Computed values

wurtzite AlN, (V(N)–Ca(Al)) defect complex, charge +1, spin 1/2, about Cs symmetry, nucleus: N with 4 Al at 1.85 to 1.93 Å, 1.85 Å from the atom with the most spin, mean of 2 alike / r²SCAN on HSE06 geometries (remark: in a test radical the isotropic part was over 25% off the all-electron value) / isotropic ¹⁴N hyperfine coupling a 5.73 MHz / axial ¹⁴N hyperfine coupling b (A∥ = a + 2b) 1.12 MHz